Calculated properties

r2SCAN+U+rVV10 run on Br6MnNaRb2 [No. 225] finished: first-neighbor distance r(Mn–Br) = 2.56 angstrom, first-neighbor distance r(Na–Br) = 2.80 angstrom, first-neighbor distance r(Rb–Br) = 3.80 angstrom
DFT (r2SCAN) run on ScHfZnGa [F-43m] finished: unscreened free-electron (Drude) plasma energy = 3.02 eV, energy of the lowest plasmon mode = 14.76 eV, plasmonic quality factor −ε_1/ε_2 at 633 nm = 0.08, solar absorptance α_s (opaque) = 43 %, visible light transmittance of a 10 nm film = 22 %, mean imaginary part of the interband dielectric function from 800 to 2500 nm = 33
DFT (r2SCAN) run on BaGa2Pd5 [No. 71] finished: PDOS(E_F) of barium 5d orbitals per eV per atom of Ba = 0.32, PDOS(E_F) of palladium 4d orbitals per eV per atom of Pd = 0.14, PDOS(E_F) of gallium 4s orbitals per eV per atom of Ga = 0.062, PDOS(E_F) of gallium 4p orbitals per eV per atom of Ga = 0.34
DFT (r2SCAN) run on ordered Sc2Sn0.5Si0.5C [No. 187] finished: volume per atom = 17.3 A^3/atom
hybrid DFT (HSE06) run on LaP6Si2 [No. 36] finished: theoretical lowest direct bandgap = 1.47 eV, theoretical SOC-corrected band gap = 1.44 eV
r2SCAN+rVV10 run on CsCu2PtCl8 [R-3] finished: net magnetization = 0.08 μ_B/atom
DFT (r2SCAN) run on SrZn5 [No. 191] finished: Zn–Zn nearest-neighbor distance = 2.63 angstrom, first-neighbor distance r(Sr–Zn) = 3.16 angstrom
DFT (r2SCAN) run on AuSn2Sr [No. 63] finished: first-neighbor distance r(Au–Sn) = 2.67 angstrom, first-neighbor distance r(Sr–Au) = 3.55 angstrom
r2SCAN+U shifted to the HSE06 gap run on Co2TeO3 [C2/c] finished: theoretical optical absorption onset relative to E_g = 0.17 eV, absorption threshold for vertical transitions at α = 10 μm⁻¹ = 1.48 eV, direct absorption coefficient at 589 nm = 14 per μm, ideal solar cell efficiency η (thickness L = 0.5 μm, direct absorption) = 28.0 %
hybrid DFT (HSE06) run on AgBr8Fe2Rb [No. 147] finished: theoretical lowest direct bandgap = 2.45 eV
DFT (r2SCAN) run on TiAl [I41/amd] finished: L* (CIELAB colour) = 79, a* = -3, yellowness (b*) = 3, C* (CIELAB color) = 5
hybrid DFT (HSE06) run on Ca2O6ScZr [No. 14] finished: theoretical bandgap = 0.00 eV